Simulation summary

| crystal | case | theory | remark | ⁷¹Ga quadrupole coupling C_Q (eQV_zz/h) [MHz] |
|---|---|---|---|---|
| amorphous InGaZnO4 of low density (5.53 g/cm³) | Ga atom (bonded to 4 O at 1.83 to 1.93 Å), defect-free, quenched sample 3 | r2SCAN with semicore states | such values missed their lab check; a learned potential made the glass; the sign means little, as η is near 1 | -17.4 |